Computed values

Formula; Space group; Case; Functional; Result; experimental value
trigonal Ba2PbS3; P-3m1; -; r2SCAN; "mass density 5.179 g/cc; nearest-neighbor distance averaged over all atoms 3.118 Å; cell parameter a 4.448 Å; lattice parameter c 10.82 Å; mean distance between the barium site and the 6 closest atoms 3.174 Å"; -
trigonal Cd3Mg3S4Te2; P3m1; -; r2SCAN; "mass density 4.011 g/cc; nearest-neighbor distance averaged over all atoms 2.543 Å; cell parameter a 4.260 Å; lattice parameter c 20.90 Å; mean distance between the cadmium site and the 4 closest atoms 2.597 Å"; -
rhombohedral As2B5Ga2Sb5; R3m; -; r2SCAN; "mass density 5.782 g/cc; nearest-neighbor distance averaged over all atoms 2.273 Å; cell parameter a 3.776 Å; lattice parameter c 66.45 Å; mean distance between the boron site and the 4 closest atoms 2.275 Å"; -
hexagonal CaMg3; P63/mmc; -; r2SCAN; "mass density 1.746 g/cc; nearest-neighbor distance averaged over all atoms 3.269 Å; cell parameter a 6.853 Å; lattice parameter c 5.284 Å; mean distance between the calcium site and the 12 closest atoms 3.397 Å"; -
tetragonal BaS3Sn2; I4/mmm; -; HSE06; "mass density 4.705 g/cc; nearest-neighbor distance averaged over all atoms 2.833 Å; cell parameter a 4.279 Å; lattice parameter c 18.15 Å; mean distance between the barium site and the 6 closest atoms 3.083 Å"; BaS3Sn2 (α, orthorhombic): density = 4.828 g/cm³ (powder, experimental, below X-ray density)
Ca2MgN2; C2/m; -; r2SCAN; "mass density 2.534 g/cc; nearest-neighbor distance averaged over all atoms 2.169 Å; cell parameter a 11.36 Å; b-axis lattice constant 4.867 Å; lattice parameter c 7.267 Å; β angle of the conventional unit cell 120.2 °"; -
monoclinic Al3Mg2O8Sc; Cm; -; r2SCAN; "mass density 3.939 g/cc; nearest-neighbor distance averaged over all atoms 1.925 Å; cell parameter a 9.344 Å; b-axis lattice constant 2.833 Å; lattice parameter c 9.638 Å; β angle of the conventional unit cell 90.94 °"; -
quaternary Heusler MnCoNiSn; F-43m; -0.5% biaxial strain in the (001) plane; r2SCAN; "mass density 8.827 g/cc; nearest-neighbor distance averaged over all atoms 2.611 Å; distance from manganese to the closest atom in its first coordination shell 2.611 Å; d_max from Mn to its first coordination shell 2.611 Å; out-of-plane strain ε⊥ for the (001) orientation 0.599 %"; -
orthorhombic RuV3; Immm; -; r2SCAN; "mass density 8.008 g/cc; nearest-neighbor distance averaged over all atoms 2.564 Å; cell parameter a 2.964 Å; b-axis lattice constant 4.185 Å; lattice parameter c 8.489 Å; mean distance between the vanadium site and the 8 closest atoms 2.577 Å"; -
Fe2Ta2Te5Se; Pm; -; r2SCAN+D3(BJ); "mass density 7.829 g/cc; nearest-neighbor distance averaged over all atoms 2.608 Å; cell parameter a 7.393 Å; b-axis lattice constant 3.629 Å; lattice parameter c 10.02 Å; β angle of the conventional unit cell 110.1 °"; -
tetragonal LaRu2ScSn2; P4mm; -; r2SCAN; "mass density 7.374 g/cc; nearest-neighbor distance averaged over all atoms 2.776 Å; cell parameter a 4.504 Å; lattice parameter c 6.920 Å; mean distance between the scandium site and the 10 closest atoms 3.078 Å"; -
double perovskite AgCs2F6In; -; -; HSE06; "mass density 5.218 g/cc; nearest-neighbor distance averaged over all atoms 2.361 Å; cell parameter a 9.153 Å; mean distance between the silver site and the 6 closest atoms 2.486 Å"; -